- orthorhombic lead sulfide (PbS) (Cmcm, no. 63), Pb 4f, reference: lead, in space group 225: DFT-r2SCAN E_B referred to the valence-band maximum (VBM) 136.93 eV, core-level shift 0.03 eV, initial-state shift -0.82 eV, final-state contribution to the core-level shift 0.86 eV
- fluorite calcium fluoride, F 1s: DFT-HSE06 E_B referred to the valence-band maximum (VBM) 679.07 eV